First-principles data

Q: What does HSE06 hybrid DFT give for La on Hf's site next to Nb on Hf's site in monoclinic HfO2 (space group P21/c) (charge +2, spin 1, about C1 symmetry, nucleus: Nb with 7 O at 1.87 to 2.27 Å, part of the defect, 7.77 Å from the atom with the most spin) (remark: not checked against measurements; the sign means little, as η is near 1)?
A: The nuclear quadrupole coupling constant for niobium-93 is 74.2 MHz and the electric field gradient asymmetry parameter is 0.93.

Task: estimate the PBEsol on HSE06 geometries result for the lanthanum–niobium complex (LaZr–NbZr) in monoclinic zirconium oxide (charge +1, spin 1/2, about C1 symmetry, nucleus: Nb with 7 O at 1.87 to 2.30 Å, part of the defect, 4.65 Å from the atom with the most spin) (remark: not checked against measurements; a lower, rearranged state exists; the sign means little, as η is near 1).
Answer: nuclear quadrupole coupling constant for niobium-93 -74.6 MHz

Task: estimate the HSE06 hybrid DFT result for a niobium-for-gallium substitution (NbGa) in wurtzite gallium(III) nitride (charge 0, spin 1, about C3v symmetry, nucleus: Nb with 4 N at 2.06 to 2.16 Å, part of the defect and with the most spin) (remark: not checked against measurements).
Answer: nuclear quadrupole coupling constant for niobium-93 -12.7 MHz and electric field gradient asymmetry parameter 0.00